Formula  Symmetry  Case  Method  Substitution energy [eV]
tetragonal CeNi9Si2  I41/amd  Pt-on-Ni substitution (12-fold site), 1-in-18 replacement  HSE06  -0.79